DFT results

Mn-doped ZnO (P63mc, 1.39% of Zn sites substituted, 5.9×10²⁰ cm⁻³), periodic array of neutral dopants, at the undoped r2SCAN lattice, no spin-orbit coupling | r2SCAN meta-GGA (remark: not checked against measurements; other states lie between the host-like edges) | theoretical doping-induced band gap change between the host-like band edges 0.047 eV